DFT results

Crystal & Space group & Method & Result \\
\hline
CoCuSb & F-43m & GGA-PBEsol & electronic density of states near the Fermi level (within about 0.2 eV) 0.889 states/eV per atom; ⟨v_F⟩ 4.550 10⁵ m/s; elastic stiffness coefficient c11 120.1 GPa; elastic stiffness coefficient c12 127.8 GPa; elastic stiffness coefficient c44 19.39 GPa \\
Cr3HfCN3 & P4/mmm, tetragonal & PBEsol+DMFT & largest lasting magnetic moment of any d shell in the paramagnetic regime 2.851 Bohr magnetons; largest equal-time local magnetic moment of any d shell 3.061 Bohr magnetons \\